Crystal & Symmetry & System & Functional & Remark & Result \\
\hline
silicon carbide & F-43m & S_Si at the ISF on the (111) plane, net charge 0 e & r2SCAN (VASP) & - & Bader charge of S at the site nearest the fault plane 0.3 e; minimum S–C separation for the site nearest the fault plane 1.808 angstrom; S off-site displacement (site nearest the fault plane) 0.24 angstrom; Bader charge on S in the bulk-like region far from the fault 0.1 e; shortest S–C bond length far from the fault 1.799 angstrom; off-center displacement of S far from the fault 0.51 angstrom \\
zinc-blende ZnS(110) surface with one H$_{2}$S for every top-layer Zn, a third of them dissociated into SH and H & - & surface S atom (bonded to H and Zn, and to Al of the adsorbate; donating an H bond to S; level with the adsorbate-free surface's top heavy atom; one of 2 alike) beside the adsorbed product of the step S-H* + AlMe3 → S-AlMe2* + CH4, adsorbate coverage of 0.82 per nm² & r2SCAN on r2SCAN+rVV10 geometries & the surface is metastable, as it has a lower form; the product may have lower forms & S Bader charge (ground state) -0.67 e; Q$_{Bader}$ of S (final state, incl. core-hole charge) -0.46 e; difference between the highest and lowest initial-state S 2p3/2 shifts of like atoms 0.13 eV \\